Computed values

When gaseous AlH(nPr) (name: hydrido(propyl)aluminium) is calculated with r2SCAN-D4//ωB97X-D3(BJ), the adiabatic ionization potential is 6.33 eV. We ran B2GP-PLYP-D3(BJ)//ωB97X-D3(BJ) on gaseous BMe2(NHMe) (name: dimethyl(methylamino)borane) (remark: not checked against measurements) and found that its adiabatic ionization potential is 8.97 eV.